DFT results

La4SiO2 (Cmcm)
functional: r²SCAN
formation energy: -1.95 eV per atom

Na₃GdI₂Br₄ (C2, #5)
functional: r²SCAN
bulk modulus: 12 GPa

Ca2Pt6Ge (C2/m), interstitial S
functional: r²SCAN
binding energy of one added S atom: -0.45 eV
volume that one added S atom takes up: 21.4 Å³
change of the cell's net moment with one S atom added: 0.00 μB

Cd₇In₅ (C2/m, #12)
functional: r²SCAN
net magnetic moment: 0.00 μB per atom

Cd₁₁Zn₄PtTe₁₆ (I4̄2m, #121)
functional: HSEsol
net magnetic moment: 0.00 μB per atom

melilite-type La₂Be₂GeO₇, F in an interstitial position
functional: r²SCAN, against HSE06's band edges
defect's donor level, below the conduction-band bottom: 4.32 eV
defect's acceptor level, above the valence-band top: 1.64 eV
defect's deepest level, from the nearer band edge: 1.64 eV

Hf₂TcPt (Fm3̄m, #225), (110) face
functional: r²SCAN
work function: 4.37 eV

Ag₂SnTe₂S (Cc, #9)
functional: r²SCAN
density: 5.70 g/cm³
cohesive energy: 2.96 eV/atom

NiCu2Zn (P4/mmm)
functional: r²SCAN
formation energy: -0.12 eV per atom

InAlS₃ (P6₁, #169)
functional: r²SCAN
net magnetic moment: 0.00 μB per atom

SbAsS₃ (Pnma, #62)
functional: r²SCAN+D4
density: 4.08 g/cm³
energy above competing phases: 37 meV/atom
experimental value: SbAsS3 (getchellite, P21/c): density = 3.98 g/cm³ (synthetic, X-ray density)

CaInI₃ (Cmcm, #63)
functional: G0W0 from r²SCAN (with r²SCAN's spin-orbit coupling added)
calculated least direct gap by G0W0 with spin-orbit coupling: 4.55 eV
calculated excess of the least direct gap over the band gap by G0W0 with spin-orbit coupling: 0.15 eV

BiScO₄ (C2/c, #15), (010) face
functional: r²SCAN
surface energy: 1.10 J/m²

La2Ni5B4 (C2/m)
functional: r²SCAN
calculated band gap: 0.00 eV

LiSi2N3 (Cmc21), (110) surface, atoms: as cut
functional: band alignment in G0W0 (on r²SCAN's bands)
ionisation energy by G0W0: 6.88 eV
electron affinity by G0W0: -0.55 eV

CaMg₇Hg₈Cd₁₆Se₃₂ (P4̄2m, #111)
functional: HSEsol
net magnetic moment: 0.00 μB per atom

CdZn2S3 (C2221), elements: metals
functional: r²SCAN
energy of the cheapest swap of two unlike atoms: -0.01 eV

Cu2CdSnTe2Se2 (Fmm2)
functional: the study of doping limits (r²SCAN+rVV10, against HSE06's band edges)
n-type doping limit below the conduction-band bottom: 0.13 eV
p-type doping limit above the valence-band top: -0.10 eV

SrRh4As12 (Im-3), (110) surface
functional: r²SCAN
surface energy: 0.86 J/m²

thallium tetracyanoborate (I4₁/a, #88), start: r²SCAN
functional: G0W0 from r²SCAN
least direct gap by G0W0 from r2SCAN: 8.05 eV
excess of the least direct gap over the band gap by G0W0 from r2SCAN: 0.01 eV

Ta₃CoAl₂C (Fd3̄m, #227)
functional: r²SCAN
shear modulus: 169 GPa
Young's modulus: 407 GPa

Rb₄SBr₂ (I4₁/amd, #141), Ba on the Rb site
functional: a hydrogen-like model (on r²SCAN+rVV10's band mass)
remark: a hydrogen-like estimate
dopant donor level below the conduction-band bottom, by HSE06: 0.16 eV
defect's deepest level by HSE06, from the nearer band edge: 0.16 eV

Ca₂₀Ge₉Si₃O₄₄ (P1, #1)
functional: HSE06
calculated band gap: 5.41 eV

copper aluminum oxide (R3̄m, #166), spin-paired calculation
functional: r²SCAN
formation energy: -2.00 eV per atom

Ti₃MoNi (Cmcm, #63)
functional: r²SCAN
bulk modulus: 159 GPa

Sn5S6 (C2/m), (110) surface
functional: r²SCAN+rVV10
surface energy: 0.25 J/m²

GaAl₁₆As₁₅S₄₈ (Cm, #8)
functional: optB86b-vdW
calculated band gap: 1.16 eV

SrPd2Ga5 (Immm)
functional: r²SCAN
net magnetic moment: 0.00 μB per atom

antiperovskite Sc₃InN (Pm3̄m, #221), (100) face
functional: RPBE
adsorption energy of N by RPBE: -2.97 eV

HgCdTe2 (P-4m2)
functional: r²SCAN+rVV10
elongation of the equilibrium shape: 1
flatness of the equilibrium shape: 1.327
share of the equilibrium shape on its main form of face: 34 %
mean surface energy of the equilibrium shape: 0.30 J/m²
formation energy of a 5 nm particle: -0.249 eV per atom
sphericity of the equilibrium shape: 0.91

SiSeS (P21/c), As on Si's site
functional: the study of a defect (r²SCAN+rVV10, against HSE06's band edges)
defect's formation energy in mid-gap, under the growth that favours it: 1.15 eV

Ti4N3 (R-3m), (0001) surface, slab: large
functional: r²SCAN
adsorption energy of F by r2SCAN: -2.734 eV